Fe$_4$SbZr (space group F$\bar{4}$3m, no. 216); r²SCAN; computed band-gap energy 0.00 eV
CaMn$_2$O$_4$ (space group P2$_1$/m, no. 11); HSE06; computed band-gap energy 3.32 eV
tetragonal CdKCsF4 (space group I4mm); r²SCAN; computed band-gap energy 4.76 eV
Ba$_2$OSe$_3$Zr (space group Immm, no. 71); HSE06; computed band-gap energy 1.71 eV
Tl2ZnNiF6 (space group P4/mmm); HSE06; computed band-gap energy 4.51 eV
BaSr3Zn4 (space group P4/mmm); r²SCAN; computed band-gap energy 0.00 eV
Fe$_4$Ge$_2$Hf$_3$Si$_2$ (space group Immm, no. 71); HSE06; computed band-gap energy 0.00 eV
AuO$_4$Rb$_4$ (space group I4/m, no. 87); HSE06; computed band-gap energy 1.02 eV
Rb2TlNbCl6 (space group I4/m); HSE06; computed band-gap energy 1.75 eV
SrAlSn (space group P-6m2); r²SCAN; computed band-gap energy 0.00 eV
In$_5$S$_8$ (space group F$\bar{4}$3m, no. 216); HSE06; computed band-gap energy 0.00 eV
O$_6$PaRb$_2$U (space group P4/mmm, no. 123); r²SCAN; computed band-gap energy 1.67 eV
CoHf$_3$S$_6$ (space group R$\bar{3}$, no. 148); r²SCAN; computed band-gap energy 0.00 eV
K2ThP2 (space group P-3m1); HSE06; computed band-gap energy 1.74 eV
MgRu$_6$Si$_5$ (space group Immm, no. 71); HSE06; computed band-gap energy 0.00 eV
orthorhombic PuBeBa2S5 (space group Cmc21); HSE06; computed band-gap energy 1.64 eV
AlBa$_2$S$_5$Sc (space group Cmc2$_1$, no. 36); HSE06; computed band-gap energy 2.90 eV
Pt5SnSi (space group P4/mmm); r²SCAN; computed band-gap energy 0.00 eV
NaSr2AlP3 (space group C2/m); HSE06; computed band-gap energy 0.98 eV
TaAsTe (space group Immm); HSE06; computed band-gap energy 0.00 eV
AcAl$_3$EuO$_7$ (space group P2$_1$, no. 4); r²SCAN; computed band-gap energy 0.08 eV
NaCuCrTe3 (space group P21/m); HSE06; computed band-gap energy 0.00 eV
Cs$_4$Cu$_6$S$_5$ (space group P31m, no. 157); HSE06; computed band-gap energy 2.95 eV
TlRa2SbO6 (space group Fm-3m); HSE06; computed band-gap energy 0.75 eV
NaBaGaSe3 (space group Pnma); HSE06; computed band-gap energy 2.75 eV
P$_6$Sr$_3$Tm$_2$U (space group C2/m, no. 12); HSE06 (remark: 4f levels left out); computed band-gap energy 1.38 eV
O$_3$SiSr (space group R$\bar{3}$c, no. 167); HSE06; computed band-gap energy 6.19 eV
CuOSSc (space group P222$_1$, no. 17); HSE06; computed band-gap energy 2.55 eV
As$_2$O$_9$Rb$_2$W (space group P$\bar{1}$, no. 2); r²SCAN; computed band-gap energy 3.87 eV
K$_4$Np$_3$O$_{12}$Pb (space group Im$\bar{3}$m, no. 229); HSE06; computed band-gap energy 2.93 eV
monoclinic ReThKN4 (space group P21/m); r²SCAN; computed band-gap energy 2.76 eV
Ti3NiN (space group Cmcm); r²SCAN; computed band-gap energy 0.00 eV